Within DFT (r2SCAN), TiV2P [Cmcm, no. 63] is found to have a ρλ product along the least favorable axis of 15.9 ×10⁻¹⁶ Ω m².

TlReF6 [R-3m, no. 166] was studied in DFT (r2SCAN), where its net magnetization equals 0.25 μB per atom.